Simulation summary

Task: estimate the HSE result for BGGSe (space group P1).
Answer: calculated energy band gap 2.88 eV
When BaGa2GeSe6 (R3) is measured, the band gap is 2.81 eV.